C2/m β-Ga2O3 with 8.33% Nb-for-Ga substitution (3.2×10²¹ dopants per cm³), neutral impurity under periodic boundary conditions, site surrounded by 6 O, site-symmetry group m (Cs), cell held at the undoped r2SCAN lattice, without spin-orbit coupling | LAK on r²SCAN geometries (remark: not checked against measurements; dopant states pin the Fermi level, so the carrier count is an estimate) | ratio of doped to pristine conduction band velocity where EF would lie with one electron per dopant, corrected for the array's zone folding 0.93 | spectral weight of the unfolded conduction band at the level corresponding to one electron per dopant 87 % | niobium admixture in the conduction band at the level reached if each dopant gave one electron 5.3 % | conduction-band character from the original atom on the dopant site before substitution, at the one-electron-per-dopant Fermi level 4.0 %
SiGe (F-43m) with B on 3.12% of the Si sites (7.3×10²⁰ cm⁻³), ordered alloy, periodic array of neutral dopants, at the undoped r2SCAN lattice, no spin-orbit coupling | LAK on r²SCAN geometries (remark: not checked against measurements) | band velocity renormalization v/v_undoped at the Fermi surface (corrected for Brillouin-zone folding) 1 | band-unfolding weight on the Fermi surface 99 % | proportion of the band's wavefunction weight on B sites at E = EF 1.8 % | site-projected band weight at the Fermi surface (replaced atom, before doping) 1.3 %
P63mc 4H-SiC with 0.781% substitution of C by N (3.8×10²⁰ cm⁻³), ordered array of neutral impurities on hexagonal (h) sites, 4 nearest-neighbor Si, pure host's r2SCAN lattice, local symmetry 3m, spin-orbit coupling neglected | LAK on r²SCAN geometries (remark: not checked against measurements; another form is close in energy, and other methods may prefer it) | band velocity renormalization v/v_undoped at the Fermi surface (corrected for Brillouin-zone folding) 0.95 | band-unfolding weight on the Fermi surface 74 % | proportion of the band's wavefunction weight on N sites at E = EF 1.6 % | site-projected band weight at the Fermi surface (replaced atom, before doping) 0.1 %
heavily Sb-doped Si3Ge (P-4m2) with 0.694% substitution on the Si sublattice (2.5×10²⁰ cm⁻³), ordered alloy, periodic array of neutral dopants, site beside 2 Si and 2 Ge, at the undoped r2SCAN lattice, site symmetry mm2, no spin-orbit coupling | LAK on r²SCAN geometries (remark: not checked against measurements; another form is close in energy, and other methods may prefer it) | band velocity renormalization v/v_undoped at the Fermi surface (corrected for Brillouin-zone folding) 1.01 | band-unfolding weight on the Fermi surface 99 % | proportion of the band's wavefunction weight on Sb sites at E = EF 1.8 % | site-projected band weight at the Fermi surface (replaced atom, before doping) 0.5 %
C2/m β-Ga2O3 with 4.17% Ce-for-Ga substitution (1.6×10²¹ dopants per cm³), neutral impurity under periodic boundary conditions, site surrounded by 6 O, site-symmetry group m (Cs), cell held at the undoped r2SCAN lattice, without spin-orbit coupling | TASK on r²SCAN geometries (remark: not checked against measurements; dopant states pin the Fermi level, so the carrier count is an estimate) | band velocity relative to the undoped band's (corrected for the array's band folding, conduction band, at the level that 0.5 electrons per dopant would reach) 0.99 | spectral weight kept by the unfolded band (conduction band, at the level that 0.5 electrons per dopant would reach) 89 % | share of the band on Ce (conduction band, at the level that 0.5 electrons per dopant would reach) 2.7 % | share of the band on the replaced atom before doping (conduction band, at the level that 0.5 electrons per dopant would reach) 2.2 %
heavily lanthanum-doped In2O3 (Ia-3) with 6.25% indium-site substitution (1.9×10²¹ cm⁻³), ordered neutral dopants, site CN = 6 (O neighbors), undoped-host lattice (r2SCAN), site sym. 2, w/o SOC | TASK on r²SCAN geometries (remark: not checked against measurements; another form is close in energy, and other methods may prefer it) | ratio of doped to pristine conduction band velocity where EF would lie with one electron per dopant, corrected for the array's zone folding 1 | spectral weight of the unfolded conduction band at the level corresponding to one electron per dopant 92 % | lanthanum admixture in the conduction band at the level reached if each dopant gave one electron 0.9 % | conduction-band character from the original atom on the dopant site before substitution, at the one-electron-per-dopant Fermi level 3.3 %
SiGe (space group F-43m) doped with 8.7×10²⁰ cm⁻³ Sb occupying 3.7% of the Ge sublattice, ordered-alloy model without spin-orbit coupling, periodic arrangement of neutral dopant atoms, undoped bulk r2SCAN cell dimensions | TASK on r²SCAN geometries (remark: not checked against measurements) | band velocity renormalization v/v_undoped at the Fermi surface (corrected for Brillouin-zone folding) 1 | band-unfolding weight on the Fermi surface 98 % | proportion of the band's wavefunction weight on Sb sites at E = EF 5.0 % | site-projected band weight at the Fermi surface (replaced atom, before doping) 2.0 %
3C-SiC:Al (F-43m, [Al] = 1.8×10²¹ cm⁻³, 3.7% of C sites), neutral dopants arranged periodically, fixed undoped r2SCAN cell, without spin-orbit interaction | TASK on r²SCAN geometries (remark: not checked against measurements) | band velocity relative to the undoped band's (corrected for the array's band folding, valence band, at the level that one hole per dopant would reach) 0.67 | percentage of spectral weight left in the unfolded valence band at the level reached if each dopant contributed one hole 63 % | share of the band on Al (valence band, at the level that one hole per dopant would reach) 1.5 % | share of the band on the replaced atom before doping (valence band, at the level that one hole per dopant would reach) 2.7 %
As-doped 3C-SiC (F-43m, 4.5×10²⁰ cm⁻³, 0.926% of Si sites substituted), neutral dopants arranged periodically, fixed undoped r2SCAN cell, without spin-orbit interaction | TASK on r²SCAN geometries (remark: not checked against measurements) | band velocity renormalization v/v_undoped at the Fermi surface (corrected for Brillouin-zone folding) 1 | band-unfolding weight on the Fermi surface 99 % | proportion of the band's wavefunction weight on As sites at E = EF 1.6 % | site-projected band weight at the Fermi surface (replaced atom, before doping) 0.6 %
In-doped 4H-SiC (P6₃mc, 1.0×10²¹ cm⁻³, 2.08% of Si sites substituted), ordered array of neutral impurities on hexagonal (h) sites, 4 nearest-neighbor C, pure host's r2SCAN lattice, local symmetry 3m, spin-orbit coupling neglected | TASK on r²SCAN geometries (remark: not checked against measurements; another form is close in energy, and other methods may prefer it; the mass is rough, as the band is strongly mixed) | band velocity renormalization v/v_undoped at the Fermi surface (corrected for Brillouin-zone folding) 0.74
GaAs (space group F-43m) doped with 3.4×10²⁰ cm⁻³ Bi occupying 1.56% of the As sublattice, neutral dopants arranged periodically, fixed undoped r2SCAN cell, without spin-orbit interaction | DFT (r2SCAN) (remark: not checked against measurements) | ratio of doped to pristine conduction band velocity where EF would lie with one electron per dopant, corrected for the array's zone folding 1 | spectral weight of the unfolded conduction band at the level corresponding to one electron per dopant 99 % | bismuth admixture in the conduction band at the level reached if each dopant gave one electron 0.4 % | conduction-band character from the original atom on the dopant site before substitution, at the one-electron-per-dopant Fermi level 0.6 %
β-phase Ga2O3 (C2/m) doped on Ga sites to Ge/(Ge + Ga) = 2.5 at.% (9.5×10²⁰ Ge atoms/cm³), neutral impurity under periodic boundary conditions, site surrounded by 4 O, site-symmetry group m (Cs), cell held at the undoped r2SCAN lattice, without spin-orbit coupling | HSE06 on r²SCAN geometries (remark: not checked against measurements; another form is close in energy, and other methods may prefer it) | band velocity renormalization v/v_undoped at the Fermi surface (corrected for Brillouin-zone folding) 1.02 | band-unfolding weight on the Fermi surface 97 % | proportion of the band's wavefunction weight on Ge sites at E = EF 3.1 % | site-projected band weight at the Fermi surface (replaced atom, before doping) 1.2 %
3C-SiC:Al (F-43m, [Al] = 3.0×10²¹ cm⁻³, 6.25% of Si sites), neutral dopants arranged periodically, fixed undoped r2SCAN cell, without spin-orbit interaction | HSE06 on r²SCAN geometries (remark: not checked against measurements) | band velocity renormalization v/v_undoped at the Fermi surface (corrected for Brillouin-zone folding) 0.97 | band-unfolding weight on the Fermi surface 78 % | proportion of the band's wavefunction weight on Al sites at E = EF 4.3 % | site-projected band weight at the Fermi surface (replaced atom, before doping) 1.8 %
3C-SiC:Ge (F-43m, [Ge] = 1.8×10²¹ cm⁻³, 3.7% of Si sites), neutral dopants arranged periodically, fixed undoped r2SCAN cell, without spin-orbit interaction | DFT (r2SCAN) (remark: not checked against measurements) | ratio of doped to pristine conduction band velocity where EF would lie with one electron per dopant, corrected for the array's zone folding 1 | spectral weight of the unfolded conduction band at the level corresponding to one electron per dopant 99 % | germanium admixture in the conduction band at the level reached if each dopant gave one electron 2.7 % | conduction-band character from the original atom on the dopant site before substitution, at the one-electron-per-dopant Fermi level 2.6 %
β-phase Ga2O3 (C2/m) doped on O sites to Cl/(Cl + O) = 1.11 at.% (6.3×10²⁰ Cl atoms/cm³), periodic array of neutral dopants, site beside 3 Ga (1 of them tetrahedral), at the undoped r2SCAN lattice, no spin-orbit coupling | LAK on r²SCAN geometries (remark: not checked against measurements) | band velocity renormalization v/v_undoped at the Fermi surface (corrected for Brillouin-zone folding) 1 | band-unfolding weight on the Fermi surface 99 % | proportion of the band's wavefunction weight on Cl sites at E = EF 0.6 % | site-projected band weight at the Fermi surface (replaced atom, before doping) 0.5 %
3C-SiC:Sn (F-43m, [Sn] = 3.0×10²¹ cm⁻³, 6.25% of Si sites), neutral dopants arranged periodically, fixed undoped r2SCAN cell, without spin-orbit interaction | LAK on r²SCAN geometries (remark: not checked against measurements) | ratio of doped to pristine conduction band velocity where EF would lie with one electron per dopant, corrected for the array's zone folding 0.99 | spectral weight of the unfolded conduction band at the level corresponding to one electron per dopant 97 % | tin admixture in the conduction band at the level reached if each dopant gave one electron 7.8 % | conduction-band character from the original atom on the dopant site before substitution, at the one-electron-per-dopant Fermi level 4.8 %